MnO8Ta3 (Cm) by r2SCAN (remark: not the ground state) => magnetic moment 0.42 μB per atom
GeO8Si2Sn (Pm) by MACE-MPA-0 (machine-learned potential) => volume 9.5 Å³ per atom